Computed values

Formula & Case & Functional & Remark & Threshold defect concentration (lowering the lattice thermal conductivity at 300 K by 10%) [cm⁻³] \\
\hline
zinc-blende ZnSe & gallium replacing zinc, q = +1, without phonon-carrier scattering & HSE06 (partly with r2SCAN force constants) + T-matrix and Boltzmann transport & the same calculation in r2SCAN missed its lab check on dopants that give free carriers; the defect's scattering is probably a little low & 1.5e+20 \\